Formula	Space group	System	Method	Remark	Result
Li<sub>21</sub>AlGa<sub>13</sub>	R3, no. 146	-	DFT (PBE)	-	density of states within about 0.4 eV of the Fermi energy 0.182 states/eV per atom
HfPtGe<sub>2</sub> (100)	Pmn2<sub>1</sub>, no. 31	slab thickness = 3.9 Å	DFT (r2SCAN)	doubtful: it includes the strain energy of another functional's geometry	surface energy γ 1.26 J/m^2
RbYS2	R-3m	(11-20) surface, 6.1 Å film	HSE06@PBE	-	ionisation energy 4.76 eV
CdBe3S3Se	P3m1	Sb substituting for S (site 1 of 3), 1 in 12	MS2	doubtful: it includes the strain energy of another functional's geometry	ΔE<sub>sub</sub> 3.26 eV
Na2PdC2	P-3m1	(11-20) surface, 6.7 Å film	DFT (LDA)	-	electron affinity 3.69 eV
GeSnO<sub>4</sub> (001)	P2<sub>1</sub>/c, no. 14	slab thickness = 10.3 Å	PBE+D3	-	electron affinity 6.13 eV
Al<sub>2</sub>CTe (11-20)	R3m, no. 160	slab thickness = 7.3 Å	HSE06@PBE	-	calculated energy band gap 1.58 eV
In<sub>2</sub>Ga<sub>2</sub>SSe<sub>3</sub>	Cm, no. 8	atomically thin sheet, N = 2 layers	PET-OMAD-S+D3(BJ) (machine-learned potential)	-	cleaving energy 0.49 J/m^2